We ran rev-vdW-DF2 on an ordered monolayer of the carboxylic acid C12H24O3 (R-COOH → RCOO* + ½ H2, R = 11-hydroxyundecyl) on clean Ru(0001) single-crystal surface (5.29 molecules per square nanometre, with 1 in the computational cell) (remark: not checked against measurements) and found that its SAM formation energy per molecule vs the unfunctionalized surface and gas-phase precursor (negative if exothermic) is -2.18 eV, its ΔE_rxn per unit area (vs uncoated surface + gas, negative if exothermic) is -11.5 eV/nm² and its work function of the unfunctionalized surface is 5.35 eV.

We ran r2SCAN+rVV10//rev-vdW-DF2 on AlH(CH₂CHCH₂)(ads) → AlH(ads) + CH₂CHCH₂(ads) on mixed-terminated (Al/Ni) NiAl(110) (remark: this method puts whole depositions too far uphill) and found that its energy of reaction with all species adsorbed separately is 0.36 eV.

We ran r2SCAN+rVV10 on the reaction Mo(MeCp)(CO)2(NO) → Mo(MeCp)(CO)(NO)* + CO (Mo(MeCp)(CO)2(NO) = dicarbonyl(methylcyclopentadienyl)(nitrosyl)molybdenum) on amorphous TiO₂ surface bearing 4.1 OH groups per nm² (lateral cell area: 1.46 nm²) (remark: one patch of a glass that a learned potential made) and found that its dTS(Mo–O) of the bond formed in the reaction is 2.09 Å, its Mo–C separation at the saddle point for the bond that breaks is 2.75 Å and its lower bound on the imaginary frequency of the transition state is 137 cm-1.

We ran optB88-vdW//rev-vdW-DF2 on SiH₂I₂(ads) → SiHI₂(ads) + H(ads) on Si-terminated Mo₃Si(110) (remark: not checked against measurements) and found that its energy of reaction with all species adsorbed separately is -0.24 eV.

We ran DFT (PBEsol) on tetragonal ZrNi₂Al₅ [I4/mmm, No. 139] (cell and coordinates from the r²SCAN meta-GGA) and found that its ρλ along the a axis at constant λ is 13.3 ×10⁻¹⁶ Ω m², its ρ₀λ product along c (constant mean free path approximation) is 32.7 ×10⁻¹⁶ Ω m² and its product of bulk resistivity and electron mean free path ρ0λ (constant λ, conductivity averaged over directions) is 16.6 ×10⁻¹⁶ Ω m².

We ran r2SCAN on HSE06 geometries on As on Si's site next to F on O's site in alpha-quartz SiO2 [P3221] (charge -1, spin 1/2, about C1 symmetry, nucleus: O with 2 Si at 1.61 Å, 3.53 Å from the atom with the most spin) (remark: this charge is never the stable one; in a test radical the isotropic part was over 25% off the all-electron value) and found that its isotropic part of the ¹⁷O hyperfine tensor is -5.69 MHz and its uniaxial hyperfine constant b of the oxygen-17 nucleus (A∥ = a + 2b) is -1.30 MHz.

We ran DFT (r2SCAN) on polar o-HfO₂ with 6.25% of the cations replaced by Ce ((001) film, -2% biaxial strain, one Hf₃₀Ce₂O₆₄ SQS, lowest-barrier unconstrained switching path found, 32 f.u.) (remark: not checked against measurements; the path passes a structure below both polar states) and found that its activation barrier for ferroelectric switching is 36.3 meV per formula unit.

We ran HSE06 ΔSCF on r2SCAN geometries on a Ga atom (with a share of the trapped electrons; neighbours O at 1.86, 1.89 and 1.97 Å; nearest metal Zn at 2.35 Å; 3.22 Å from the defect) at an O vacancy holding one H (charge -1; as H on metal; the missing O was bonded to 2 Ga and 1 Zn; nearest metals Zn at 1.6 Å, Ga at 1.8 Å, Zn at 3.0 Å, Ga at 3.2 Å and Zn at 3.3 Å) in amorphous gallium zinc oxide with an atomic Ga:Zn ratio of 1:2 (remark: not checked against measurements; a learned potential made the glass; metals trap two of the electrons, and in HSE06 such forms are almost never as stable as charge +1; without the cell's charged background, about 0.2 eV higher per unit of positive charge) and found that its Ga 2p core-level binding energy shift relative to the Ga average in the defect-free film is -0.55 eV.

When gaseous MoSCl2 (name: dichlorosulfidomolybdenum) is calculated with ωB97M-V//ωB97X-D3(BJ) (remark: not checked against measurements), the first vertical ionization energy is 9.08 eV, the adiabatic ionization energy is 8.83 eV, the E(neutral) − E(anion) with both at the neutral equilibrium geometry is 2.27 eV, the EA (adiabatic) is 2.57 eV and the anion VDE is 2.77 eV.

When AlN [P63mc] (wurtzite structure, in tension along [0001], other stresses relaxed) is calculated with DFT (PBEsol), the true stress at 15% tensile strain is 40.8 GPa, the true stress at 16.4% tensile strain is 41.1 GPa, the true stress at 17.5% tensile strain is 41.0 GPa, the true stress at 18.8% tensile strain is 39.4 GPa and the true stress at 20% tensile strain is 37.3 GPa.

When a hydrogen–platinum defect pair (Hᵢ–Pt_Si) in Si (charge 0, spin 1/2, about Cs symmetry, nucleus: Si with 4 Si at 2.36 to 2.38 Å, 3.89 Å from the atom with the most spin, mean of 2 alike) is calculated with hybrid DFT (HSE06) (remark: the isotropic part lacks core polarization), the Fermi-contact hyperfine coupling a for silicon-29 is -14.9 MHz and the ²⁹Si anisotropic HFCC A_aniso (A∥ = A_iso + 2A_aniso) is -2.86 MHz.

We ran HSE06 + transition-state theory with r2SCAN prefactors on hydrogen interstitial defect in a-In-Ga-O, In/Ga = 1/5 (structure 8, 180 atoms per cell) (remark: a learned potential made the glass; the activation energy is too high, to judge by measurements) and found that its lg(D / cm² s⁻¹) at 100 °C, Fermi level at EC, with trapping at charge -1 is -18.3, its lg(D / cm² s⁻¹) at 200 °C, Fermi level at EC, with trapping at charge -1 is -14.5, its lg(D / cm² s⁻¹) at 300 °C, Fermi level at EC, with trapping at charge -1 is -12.1 and its lg(D / cm² s⁻¹) at 400 °C, Fermi level at EC, with trapping at charge -1 is -10.5.

We ran RPA+rSE@PBEsol//r2SCAN+rVV10 on SiH₄ on GaN(0001), top Ga atoms three-quarters OH-terminated and one-quarter H₂O-terminated (not dissociated, surface concentration 0.95E14 cm-2) (remark: not checked against measurements; the slab has an unscreened polarization field; the surface is metastable, as it has a lower form; at best metastable, as a reacted form is lower in r2SCAN+rVV10) and found that its binding energy to the surface (negative if bound) is -0.19 eV.

When the gas-phase reaction RuO2 → RuO + O is calculated with a collision-limit estimate on r2SCAN-D4//PBE0-D3(BJ) with Lindemann falloff (remark: not checked against measurements; the program warned about an electronic state; spin-orbit coupling is treated only roughly; the products need a change of spin), the log10 of the upper limit to the rate constant in s⁻¹ at 300 °C in 100 Pa of N₂ is -37.1.

When the aqueous equilibrium [WO3F(OH)]²⁻ + HF ⇌ [WO2F2(OH)2]²⁻ is calculated with DLPNO-CCSD(T)/CBS//B3LYP-D4 plus ωB97M-V/SMD solvation with no outer waters (remark: not checked against measurements, and ωB97M-V/SMD's mean absolute error on binding constants is 8.1 log units), the log Keq at 25 °C is 6.6.

When the reaction EtSH → SEt* + H* (by S-H scission; EtSH = ethanethiol) on amorphous Al2O3 with 7.2 OH per nm² (1.11 nm² cell, gas at 10 Pa) is calculated with transition-state theory on r2SCAN+rVV10 (remark: this method missed its lab check on sticking probabilities; one patch of a glass that a learned potential made; the slab has a lower form; with estimated vibrations), the log10 of the pre-exponential factor for the reaction from the adsorbed state in s⁻¹ at 250 °C is 12.1 and the log10 of the rate constant from the adsorbed state in s⁻¹ at 250 °C is 6.6.

We ran LAK on r2SCAN geometries on an O atom (bonded to 2 In and 2 Zn; 2.75 Å from the defect) at an O vacancy (charge +2; the missing O was bonded to 2 In and 1 Zn; nearest metals In at 2.3 Å, Zn at 2.3 Å, In at 2.7 Å, Zn at 2.8 Å and Zn at 2.9 Å) in amorphous indium zinc oxide with an atomic In:Zn ratio of 1:3 (remark: such values missed their lab check; a learned potential made the glass) and found that its electric quadrupole coupling constant C_Q of the O-17 nucleus is -1.72 MHz.

When (cyclopentadienyl)tris(dimethylamido)hafnium adsorbed on Cu₂O(100) with 5.6 bridging OH/nm² (model of native copper oxide) (lateral cell area: 1.43 nm²) is calculated with r2SCAN+rVV10 (remark: not checked against measurements), the molecular adsorption energy (negative if bound) is -1.23 eV.

We ran PBE0-D3(BJ)//ωB97X-D3(BJ) on gaseous SiFI3 (name: fluorotriiodosilane) and found that its first vertical ionization energy is 9.27 eV and its adiabatic ionization energy is 9.27 eV.

When the reaction La(hfac)2* + Cl* + Hhfac(g) → La(hfac)3* + HCl(g) at a top La atom (originally bonded to 8 Cl) on LaCl₃(101̄0) facet (lateral cell area of 1.96 nm²) is calculated with rev-vdW-DF2//r2SCAN+rVV10 (remark: not checked against measurements; a state may be metastable), the reaction energy ΔE for taking up the ligand is 0.27 eV.

When BaTiO₃ (perovskite) (R3m, stress-free) is calculated with r2SCAN+rVV10 (remark: not checked against measurements), the shortest pseudocubic lattice constant is 4.005 Å, the middle pseudocubic lattice constant is 4.005 Å, the longest pseudocubic lattice constant is 4.007 Å, the Vf.u. is 64.27 Å3 and the max. displacement from ideal site is 0.19 Å.

When a Ta atom (in C8H24N4Ta; bonded to 4 N, and to 2 Si of the surface) of reacted Ta(NMe2)5 (split into C8H24N4Ta (on Si and Ti) and C2H6N (on Ti)) on clean (001)-oriented C54 TiSi₂ surface (adsorbate coverage of 0.64 per nm²) is calculated with r2SCAN on r2SCAN+rVV10 geometries (remark: the thin slab distorts; the surface is metastable, as it has a lower form; other products may be lower), the Ta Bader charge (ground state) is 1.98 e, the q_Bader(Ta) with the core hole (hole charge included) is 1.44 e and the Bader electrons gained by the adsorbate upon core-hole creation (overestimates the charge transfer) is 1.26.

When interstitial Na in GeSi3 [P-4m2] (an ordered alloy) is calculated with hybrid DFT (HSE06), the distance between Na and its nearest neighbor Si in the +1 charge state is 2.52 Å.

We ran ωB97M-V/SMD//B3LYP-D4 on the reaction in water from reactants Si(OH)(NH₂)₃ and H₃PO₄ to products NH₃ and Si(OH)(NH₂)₂(OP(O)(OH)₂) (1 molar in pure water, molecules treated as undissociated, explicit solvent omitted) (remark: checked against only a few measurements) and found that its ΔG of reaction (25 °C) is -73.8 kJ mol⁻¹ and its change in electronic energy on reaction is -87.3 kJ mol⁻¹.

We ran PBEsol + spin-orbit coupling + Boltzmann transport on bcc W(110) with one adsorbed N atom per cell (114 Å² surface cell) (remark: the same calculation in r2SCAN missed its lab check) and found that its non-specularity 1 − p of electron scattering (0 if specular) is 0.376, its current-direction-averaged slope of film resistivity versus inverse thickness per surface, thick-film limit is 5.92 μΩ cm nm, its Δρ·d per surface, thick-film limit, I ∥ [001] is 6.76 μΩ cm nm, its Δρ·d per surface, thick-film limit, I ∥ [11̄0] is 5.09 μΩ cm nm, its non-specular (diffuse) scattering cross section per defect is 35.1 Å² and its defect contribution to resistivity times film thickness, relative to the clean surface and normalized to 1 defect/nm² is 5.53 μΩ cm nm.

We ran r2SCAN+rVV10 on r2SCAN geometries on one Ca interstitial in carbon-doped oxide (SiCOH) with one in four bridges being CH₂ (εF = Eg/2, referenced to the VBM) (remark: not checked against measurements; the glass is a bond-switching model) and found that its most stable charge state is 2 e.

When the gas-phase dissociation In(hfac) → In + hfac (hfac: hexafluoroacetylacetonato) is calculated with PBE0-D3(BJ)//ωB97X-D3(BJ) (remark: not checked against measurements), the bond dissociation energy at 0 K is 4.19 eV.

When a free-standing 0.68 nm thick (110) film of Ir [Fm-3m] (5 atomic layers) is calculated with RPBE on rescaled r2SCAN geometries (remark: this method missed its lab check on elements' work functions), the WF is 4.58 eV.

When a surface F atom (bonded to 3 La; 0.2 Å below the surface's top heavy atom; one of 10 alike) of fluorinated hexagonal La2O3(0001), with 15.0 F per nm² is calculated with r2SCAN+rVV10 (remark: one of several forms of this termination; the surface is metastable, as it has a lower form), the minimum F–La bond length is 2.35 Å and the distance from F to its farthest bonded La neighbor is 2.99 Å.

We ran PBE0-D3(BJ) on the gas-phase reaction CdH → Cd + H and found that its ΔH_diss(298 K) of the bond is 79.7 kJ mol⁻¹ and its reaction entropy ΔSr (298 K, 1 bar) is 70 J/(mol K).

We ran LAK on r2SCAN geometries on an O atom (bonded to 2 In, 1 Ga and 1 Zn at 2.02 to 2.13 Å) in amorphous InGaZnO4 of low density (5.53 g/cm³) (defect-free, quenched sample 6) (remark: such values missed their lab check; a learned potential made the glass) and found that its electric quadrupole coupling constant C_Q of the O-17 nucleus is -2.30 MHz.

We ran B2GP-PLYP-D3(BJ)//ωB97X-D3(BJ) on dissociative ionization of gaseous NiOI into NiO + I⁺ + 2 e⁻ by electron impact (remark: not checked against measurements; includes a large, rough spin-orbit shift; spin-contaminated) and found that its thermochemical reaction threshold ΔE(0 K) is 12.84 eV.